DFT results

CH3NH2_ads on molybdenum (110) by rev-vdW-DF2 → shortest bond from adsorbate N to surface Mo 2.30 Å, C-H bond length within the adsorbate 1.10 Å, C-N bond length within the adsorbate 1.48 Å, N-H bond length within the adsorbate 1.03 Å
imidazole adsorbed on bare β-Mo2N(001), associative (non-dissociative) adsorption at 0.69 nm⁻² by r²SCAN+rVV10 (remark: the surface is metastable, as it has a lower form) → shortest bond from adsorbate N to surface Mo 2.14 Å, shortest bond from adsorbate C to surface Mo 2.25 Å, shortest bond from adsorbate H to surface Mo 2.07 Å, largest change in C-N bond length on adsorption 0.091 Å, largest change in C-C bond length on adsorption 0.080 Å, largest change in C-H bond length on adsorption 0.063 Å